Calculated properties

crystal	functional	remark	result
IrGa on In2AsP(001)	DFT (r2SCAN)	-	interfacial energy 0.85 J/m^2
RbHoS2 (10-14) (R-3m)/Ta2O5 (100) (C2/c) heterointerface	r²SCAN+rVV10 with HSE06 band edges	4f levels left out	hole barrier from RbHoS2 into Ta2O5 2.70 eV; electron barrier from Ta2O5 into RbHoS2 1.17 eV
Mo3Pt gate electrode on a-ZrO2	DFT (r2SCAN)	a learned potential made the glass; this method failed a lab check: effective work function on HfO₂	Φm,eff 4.166 eV
SiB3 (110) (Imma) with a MoB2 (10-14) (R-3m) overlayer	r²SCAN+rVV10 with HSE06 band edges	this method failed a lab check: a barrier's change between two metals on one substrate	electron injection barrier 0.93 eV; hole injection barrier 1.26 eV
Hf3Rh5 on InAlAs2(001)	DFT (r2SCAN)	-	interfacial energy 0.79 J/m^2
α-Ga2O3 (0001) contacted by YH2	r²SCAN with HSE06 band edges	this method failed its lab check	electron injection barrier 0.17 eV; hole injection barrier 4.46 eV
Pm (0001) (P6_3/mmc) on a MgS (100) (Fm-3m) substrate	r²SCAN+rVV10	this method failed a lab check: work of separation	W_sep 1.13 J/m^2
Ima2 Ca2Al2O5(010) on Pna21 LiB3O5(100)	r²SCAN+rVV10 with HSE06 band edges	-	hole barrier from Ca2Al2O5 into LiB3O5 1.42 eV; electron barrier from LiB3O5 into Ca2Al2O5 -1.71 eV